Relaxed structures from a DFT study of interstitial H near the interface of Hf0.5Zr0.5O2/SiO2 on Si(001)

They can include metastable forms and reference structures, such as a clean host or a free molecule. Learned potentials proposed many of the starting structures, and made any amorphous part.

A periodic cell (H9Hf34O260Si244Zr32, net moment 1 μB), relaxed in HSE06:
579
Lattice="10.8885 10.8885 0 -10.8885 10.8885 0 1.0861 -0.355 38.0228" pbc="T T T"
O -2.562 8.11 0.219
O -8.03 13.611 0.161
O 2.858 13.611 0.161
O -2.562 18.998 0.219
Si -1.42 9.263 0.271
Si -6.854 14.735 0.296
Si 4.034 14.735 0.296
Si -1.42 20.152 0.272
Si 1.6 1.723 0.424
Si 2.013 7.052 0.382
Si -6.777 9.389 0.44
Si 4.112 9.389 0.439
Si 1.599 12.612 0.424
Si 2.013 17.941 0.383
Si -3.678 6.969 0.506
Si -3.678 17.857 0.506
Si -1.707 3.571 0.627
Si -3.379 12.682 0.586
Si 7.51 12.682 0.587
Si -1.707 14.459 0.627
Si 0.249 8.145 1.554
Si -8.056 10.941 1.632
Si 2.833 10.941 1.632
Si 0.249 19.034 1.555
Si 3.03 5.457 1.725
Si -2.403 10.901 1.722
Si 8.485 10.901 1.723
Si -5.214 13.667 1.669
Si 5.675 13.667 1.67
Si 3.029 16.346 1.726
Si -2.573 5.383 1.812
Si -5.248 8.189 1.756
Si 5.641 8.189 1.755
Si -2.573 16.271 1.812
Si 0.106 2.758 1.861
Si 0.106 13.646 1.861
Si -1.097 6.793 3.004
Si -9.357 9.532 3.007
Si 1.531 9.532 3.006
Si -6.614 12.266 2.988
Si 4.274 12.266 2.988
Si -1.097 17.681 3.004
Si 1.562 4.156 3.074
Si -6.544 6.798 3.133
Si 4.345 6.798 3.133
Si -3.851 9.569 3.055
Si 7.037 9.569 3.055
Si 1.562 15.044 3.074
Si -1.102 1.29 3.198
Si -3.962 4.106 3.166
Si -1.102 12.178 3.198
Si -3.962 14.994 3.166
Si -2.537 2.706 4.442
Si 0.216 5.487 4.446
Si -7.974 8.189 4.391
Si -2.48 8.163 4.377
Si 2.914 8.189 4.391
Si -5.255 10.914 4.39
Si 5.633 10.914 4.39
Si -7.958 13.628 4.385
Si -2.537 13.594 4.442
Si 2.93 13.627 4.385
Si 0.216 16.375 4.447
Si -2.48 19.052 4.377
Si -5.244 5.466 4.543
Si -10.63 10.834 4.502
Si 0.259 10.834 4.501
Si -5.244 16.354 4.543
Si -1.155 4.091 5.777
Si 4.253 4.081 5.809
Si -3.829 6.835 5.809
Si 1.57 6.844 5.785
Si -6.601 9.543 5.766
Si -1.15 9.496 5.801
Si 4.287 9.543 5.765
Si -9.281 12.259 5.792
Si -3.905 12.251 5.785
Si 1.607 12.259 5.792
Si 6.983 12.251 5.785
Si -1.155 14.979 5.777
Si 4.253 14.969 5.809
Si -3.83 17.723 5.808
Si 1.57 17.732 5.785
Si -1.15 20.385 5.801
Si 0.214 2.728 7.136
Si 2.911 5.473 7.14
Si -5.225 8.191 7.142
Si 5.663 8.191 7.141
Si -2.524 10.885 7.118
Si 8.364 10.886 7.118
Si -5.25 13.617 7.144
Si 0.214 13.616 7.136
Si 5.639 13.617 7.144
Si 2.911 16.36 7.141
Si -2.494 5.448 7.168
Si 0.208 8.158 7.169
Si -7.935 10.906 7.164
Si 2.953 10.906 7.164
Si -2.495 16.337 7.168
Si 0.208 19.046 7.17
Si -1.172 1.363 8.478
Si -3.888 4.083 8.501
Si 1.561 4.115 8.493
Si -6.593 6.811 8.494
Si -1.144 6.807 8.54
Si 4.295 6.811 8.494
Si -9.316 9.53 8.501
Si -3.86 9.547 8.506
Si 1.572 9.53 8.501
Si 7.027 9.548 8.506
Si -6.574 12.268 8.528
Si -1.172 12.251 8.478
Si 4.314 12.268 8.528
Si -3.889 14.971 8.501
Si 1.561 15.004 8.494
Si -1.144 17.695 8.541
Si 2.953 2.786 9.841
Si 0.169 10.869 9.831
Si 11.058 10.87 9.831
Si 2.953 13.674 9.842
Si -5.24 5.447 9.865
Si 0.211 5.443 9.89
Si 5.648 5.447 9.864
Si -7.936 8.182 9.861
Si -2.521 8.177 9.882
Si 2.953 8.183 9.862
Si 8.366 8.178 9.881
Si -5.194 10.913 9.874
Si 5.694 10.914 9.875
Si -2.54 13.597 9.858
Si 8.349 13.597 9.858
Si 0.21 16.331 9.89
Si 1.561 1.38 11.075
Si 1.56 12.268 11.077
Si -1.203 4.086 11.2
Si -3.901 6.817 11.223
Si 1.586 6.823 11.221
Si 6.986 6.819 11.221
Si -6.532 9.535 11.201
Si 4.354 9.537 11.203
Si -1.204 14.974 11.2
Si 1.585 17.712 11.22
Si 4.315 4.108 11.274
Si -1.182 9.54 11.267
Si 9.706 9.541 11.267
Si -3.861 12.249 11.29
Si 7.027 12.25 11.291
Si 4.315 14.996 11.275
Si 0.175 2.655 12.436
Si -7.921 10.975 12.404
Si 2.965 10.977 12.408
Si 0.172 13.543 12.436
Si -2.552 5.464 12.577
Si 2.966 5.521 12.61
Si -5.206 8.182 12.636
Si 0.221 8.175 12.581
Si 5.681 8.183 12.636
Si -2.554 16.355 12.575
Si 2.965 16.409 12.609
Si 0.219 19.064 12.58
Si -2.557 10.852 12.7
Si 8.331 10.853 12.699
Si -5.212 13.622 12.66
Si 5.676 13.622 12.662
Si 1.531 4.046 13.709
Si -9.221 9.607 13.746
Si 1.528 14.936 13.706
Si 1.666 9.607 13.75
Si -1.159 6.819 13.93
Si -6.611 12.206 13.929
Si -1.104 12.212 13.932
Si 4.275 12.211 13.933
Si 9.786 12.213 13.93
Si -1.163 17.71 13.93
Si -3.88 15.018 14.027
Si 7.011 15.014 14.031
Si -6.636 6.926 14.053
Si 4.252 6.928 14.055
Si -3.883 9.481 14.152
Si 7.002 9.484 14.151
Si 2.623 2.523 15.07
Si 0.043 5.182 15.066
Si 2.617 13.418 15.073
Si 0.039 16.071 15.062
Si 0.563 0.189 15.164
Si -2.164 2.969 15.193
Si -7.608 8.783 15.22
Si 3.281 8.785 15.223
Si -5.789 10.407 15.23
Si 5.098 10.41 15.231
Si 0.562 11.076 15.171
Si -2.17 13.859 15.187
Si -5.033 5.774 15.321
Si 5.853 5.775 15.323
Si -2.644 7.85 15.469
Si 8.239 7.855 15.468
O 1.563 1.401 15.6
O 1.56 12.291 15.596
O -1.049 4.086 15.667
O -1.055 14.975 15.663
O -3.823 6.77 15.769
O 7.064 6.771 15.772
H 0.824 16.7 16.145
H 0.827 5.807 16.152
O 3.046 3.33 16.414
O 3.031 14.229 16.415
O -2.731 13.092 16.517
O 8.177 13.09 16.527
O 0.333 10.264 16.579
H -5.51 10.834 16.63
H 5.38 10.836 16.631
O 0.325 21.15 16.568
O 5.123 5.416 16.734
O 2.506 8.671 16.696
O 5.127 16.305 16.733
O 2.501 19.558 16.691
O -1.973 8.109 16.954
O -1.981 19.013 16.953
Si 1.302 9.376 17.549
Si 1.296 20.266 17.54
O -4.436 14.435 17.912
O 6.478 14.449 17.906
Si 2.58 3.397 17.96
O -0.85 5.939 17.999
Si -3.044 13.618 18.013
Si 7.863 13.623 18.022
Si 2.564 14.285 17.966
O 1.035 14.892 18.044
O -0.867 16.836 17.979
O 1.063 4.003 18.08
Si 5.305 4.658 18.139
Si 5.312 15.542 18.134
Si -1.093 7.528 18.2
O 0.347 8.261 18.223
Si -1.101 18.425 18.194
O 0.341 19.154 18.22
O -1.667 3.502 18.501
O -1.691 14.398 18.485
O 3.814 4.226 18.636
Si -0.389 4.519 18.647
O -8.238 12.808 18.584
O 2.635 12.788 18.551
O 3.824 15.097 18.622
Si -0.412 15.413 18.623
O -8.915 10.276 18.703
O 1.979 10.263 18.721
O -3.425 12.41 18.988
O 7.466 12.421 19
O -4.962 5.57 19.32
O 5.936 5.575 19.315
Si -8.829 11.662 19.538
Si 2.059 11.662 19.539
O -1.861 7.771 19.636
O -1.862 18.664 19.635
O 0.554 1.262 19.917
O 0.549 12.142 19.913
O -4.246 10.11 20.005
O 6.645 10.114 20.006
O -0.17 4.758 20.222
O -0.203 15.659 20.2
Si -3.371 11.464 20.283
Si 7.523 11.465 20.287
H 1.993 14.686 20.313
O -1.781 11.159 20.482
O 9.113 11.158 20.48
Si -4.513 5.221 20.837
Si -4.517 16.112 20.836
O -7.959 11.506 20.884
O 2.927 11.53 20.89
Si -0.508 1.04 21.086
O -3.064 4.584 21.117
Si -0.512 11.927 21.085
O -3.071 15.473 21.127
Si -1.68 8.017 21.234
Si -1.679 18.908 21.233
Hf -4.891 8.827 21.335
Hf 5.998 8.83 21.334
O -4.529 6.696 21.528
O 6.358 6.7 21.525
O -5.608 15.079 21.48
O 5.292 15.076 21.496
O -0.503 8.968 21.606
O -0.5 19.857 21.607
O 3.261 5.79 21.72
O -3.83 12.133 21.669
O 7.069 12.128 21.678
O 3.275 16.674 21.745
Zr -1.161 4.492 21.841
Zr -1.164 15.382 21.838
O -0.856 2.429 21.917
O -6.736 8.266 21.945
O 4.153 8.266 21.94
O -0.854 13.321 21.91
O -3.024 8.596 22.045
O 7.865 8.598 22.044
O -1.554 6.616 22.095
O -1.553 17.506 22.093
O 2.856 3.179 22.21
Si 3.893 4.397 22.244
O 1.561 7.716 22.202
O 1.563 18.599 22.206
O 2.881 14.067 22.265
Si 3.917 15.29 22.278
O 0.139 0.299 22.377
Si 3.026 7.215 22.427
O 0.131 11.187 22.378
Si 3.03 18.104 22.438
O -5.458 10.283 22.624
O 5.426 10.286 22.625
Hf -7.752 11.959 22.796
Hf 3.144 11.953 22.812
O 0.399 4.812 23.187
Zr 0.694 9.251 23.159
O 0.4 15.693 23.184
Zr 0.697 20.139 23.16
O -8.298 9.999 23.314
O 2.59 9.994 23.314
Zr -3.298 6.663 23.366
Zr -3.299 17.549 23.362
Hf -4.305 11.772 23.567
Hf 6.59 11.768 23.574
O -6.005 12.836 23.609
O 4.896 12.839 23.619
O 1.591 1.846 23.76
O 1.588 12.727 23.762
O 3.847 4.621 23.9
O -4.415 5.049 23.883
O 3.858 15.517 23.929
O -4.418 15.933 23.872
Hf -0.449 1.574 23.982
O -2.028 4.899 23.974
Hf -0.451 12.462 23.982
O -2.477 12.896 24.037
O 8.414 12.894 24.043
O -2.029 15.789 23.971
O 3.35 7.229 24.097
O -5.003 7.639 24.103
O 5.883 7.634 24.099
O 3.351 18.126 24.107
Hf 1.85 3.852 24.223
Zr -6.445 9.23 24.178
Zr 4.445 9.223 24.175
Hf 1.851 14.736 24.231
O 0.584 7.854 24.72
O 0.583 18.744 24.721
Zr -0.459 6.046 24.784
O -2.163 7.466 24.836
O -0.257 10.662 24.797
O 10.634 10.662 24.796
Zr -0.457 16.935 24.781
O -2.163 18.355 24.831
O -4.645 10.189 24.943
O 6.243 10.185 24.945
Hf 5.043 5.949 25.042
O -7.175 11.232 25.13
O 3.713 11.235 25.124
Zr -3.377 14.532 25.072
Zr 7.515 14.532 25.078
Hf 5.051 16.848 25.058
O 0.117 3.088 25.309
O 0.118 13.975 25.311
O 1.39 5.502 25.5
O 1.39 16.392 25.499
O -4.314 12.604 25.565
O 6.581 12.6 25.574
Zr -6.349 13.106 25.769
Zr 4.545 13.109 25.773
O 2.708 3.031 25.948
O 2.71 13.915 25.954
O -5.301 14.934 25.983
O 5.595 14.936 25.996
Hf 2.153 7.338 26.069
O -7.181 8.791 26.089
O 3.705 8.791 26.082
Hf 2.152 18.229 26.072
O -4.181 6.294 26.391
O 6.706 6.291 26.38
O 3.763 6.064 26.57
O -2.259 9.769 26.588
O 8.629 9.77 26.586
O 3.761 16.954 26.577
O -1.095 6.016 26.662
O -1.096 16.905 26.658
Hf -2.578 7.597 26.846
Hf 8.309 7.596 26.84
Hf -0.349 10.46 26.843
Hf 10.539 10.461 26.843
Zr -4.053 10.655 26.814
Zr 6.835 10.655 26.817
O 1.469 0.797 26.927
O 1.275 9.139 26.936
O 1.468 11.684 26.927
O 1.275 20.029 26.938
O -2.894 3.768 26.976
Zr -7.859 10.49 26.978
Zr 3.029 10.49 26.972
O -2.899 14.656 26.971
O -0.944 1.487 27.124
O -0.944 12.374 27.125
Hf 0.933 2.735 27.213
Hf 0.933 13.622 27.218
O -6.175 11.803 27.4
O 4.714 11.8 27.399
O -4.358 8.823 27.629
O 6.531 8.821 27.629
Zr -4.385 4.939 27.96
Zr -4.387 15.831 27.951
O 1.9 6.891 28.11
O -0.92 7.933 28.108
O 1.898 17.781 28.113
O -0.922 18.821 28.105
O -3.613 12.05 28.234
O 7.278 12.047 28.238
O -0.494 3.937 28.267
O -0.496 14.827 28.265
O 2.25 3.778 28.392
O 2.249 14.669 28.394
Hf -2.011 13.413 28.458
Hf 8.881 13.412 28.461
O -5.973 14.569 28.515
O 4.916 14.567 28.523
Zr 3.358 5.488 28.561
O -2.857 6.187 28.611
Zr 3.358 16.379 28.565
O -2.86 17.077 28.605
Hf -0.925 5.879 28.823
Hf -0.927 16.768 28.82
O -5.679 6.418 28.919
O 5.208 6.419 28.915
O -0.269 10.344 28.934
O 10.617 10.345 28.934
O -8.116 9.719 28.958
O 2.775 9.718 28.953
Zr 0.825 8.528 29.055
Zr 0.822 19.417 29.056
Zr -5.279 12.791 29.266
Zr 5.61 12.789 29.27
O 0.916 1.88 29.441
O 0.918 12.769 29.439
Hf -5.106 8.348 29.464
Hf 5.782 8.347 29.463
O -3.59 14.367 29.481
O 7.301 14.366 29.483
O -5.479 10.478 29.702
O 5.409 10.477 29.703
O -7.147 12.404 29.964
O 3.742 12.402 29.965
O 0.185 6.947 30.196
O 0.181 17.835 30.196
Hf 2.359 2.972 30.281
O -1.633 12.771 30.341
O 9.255 12.77 30.345
Hf 2.361 13.861 30.282
O 2.904 5.104 30.447
O 2.904 15.993 30.45
O -3.504 8.225 30.462
O 7.384 8.223 30.463
Hf -7.269 10.375 30.594
Hf 3.617 10.373 30.592
Zr -0.001 11.387 30.659
Zr 10.887 11.386 30.661
O -1.334 4.667 30.83
O -1.335 15.555 30.829
O -6.458 8.492 30.979
O 4.43 8.491 30.977
O 0.9 9.37 30.969
O 0.894 20.258 30.97
O -5.039 13.405 31.33
O 5.851 13.404 31.332
Zr -2.965 14.148 31.487
Zr 7.925 14.147 31.489
O 1.973 0.862 31.68
O 1.064 3.697 31.735
O 1.974 11.751 31.68
O 1.064 14.584 31.733
Si -0.299 4.509 32.048
Si -3.163 8.428 32.024
Si 7.724 8.428 32.025
Si -0.3 15.396 32.046
O 3.51 3.387 32.145
O 3.51 14.276 32.146
O -3.799 4.954 32.177
Hf 0.284 7.873 32.226
O -3.8 15.843 32.176
Hf 0.281 18.761 32.227
O 2.412 7.223 32.34
O -1.703 7.872 32.28
O 2.411 18.111 32.341
O -1.706 18.758 32.282
O -3.408 9.975 32.398
O 7.48 9.975 32.398
O -0.999 11.018 32.372
O 9.889 11.018 32.375
Zr 2.523 5.194 32.553
Si -6.054 13.498 32.602
Si 4.835 13.498 32.603
Zr 2.522 16.082 32.554
O 0.353 5.825 32.701
O -3.07 12.615 32.718
O 7.818 12.615 32.721
O 0.353 16.712 32.701
O -7.661 9.853 32.774
O 3.228 9.853 32.773
O -4.361 7.617 32.855
O 6.526 7.617 32.856
O 4.756 5.975 33.047
Hf -6.815 7.968 33.038
Hf 4.074 7.969 33.038
Si -2.47 11.156 33.017
Si 8.418 11.155 33.019
O -6.619 12.018 32.979
O 4.27 12.018 32.981
O 4.756 16.865 33.048
Si -8.129 11.374 33.073
Si 2.761 11.374 33.073
O -1.095 3.606 33.17
Si -4.488 5.968 33.194
Si 6.4 5.968 33.194
O -1.095 14.493 33.169
O -5.456 14.212 33.94
O 5.433 14.213 33.941
O 0.308 8.723 34.02
O 0.307 19.61 34.02
O 1.937 0.791 34.392
O 1.937 11.68 34.392
O 2.453 5.241 34.507
O 2.453 16.13 34.508
O -3.681 5.858 34.605
O -2.624 10.973 34.637
O 8.263 10.972 34.639
O -3.681 16.746 34.605
Si -0.885 3.447 34.826
Si -0.885 14.335 34.826
O 3.432 7.652 34.9
O 3.431 18.541 34.901
O 0.637 2.888 35.178
O 0.637 13.777 35.177
O -1.61 7.468 35.343
O -2.076 13.402 35.346
O 8.813 13.401 35.346
O -1.611 18.356 35.344
O 3.495 2.539 35.426
O -1.242 4.914 35.386
O 3.494 13.428 35.427
O -1.242 15.803 35.385
Si 1.968 1.951 35.535
Si 2.465 6.494 35.53
Si -0.121 8.151 35.455
Si 1.968 12.84 35.535
Si -5.77 13.691 35.467
Si 5.118 13.691 35.468
Si 2.464 17.383 35.531
Si -0.122 19.039 35.456
Si -2.386 6.067 35.574
O -4.674 12.476 35.608
O 6.214 12.477 35.609
Si -2.387 16.956 35.574
Si -3.064 12.148 35.653
Si 7.824 12.147 35.654
O 0.958 7.008 35.824
O 0.957 17.897 35.825
O -0.077 9.228 36.7
O -5.448 14.69 36.716
O 5.44 14.691 36.716
O -0.077 20.117 36.7
O 1.885 1.255 36.995
O 2.891 5.922 36.99
O 1.885 12.143 36.995
O 2.891 16.811 36.991
O -3.01 6.005 37.07
O -3.01 16.893 37.071
O -2.729 11.696 37.156
O 8.159 11.696 37.157
H -0.146 3.638 37.318
H -5.045 9.608 37.252
H 5.844 9.607 37.252
H -0.146 14.527 37.318
O -6.777 7.906 37.99
O 4.112 7.906 37.99
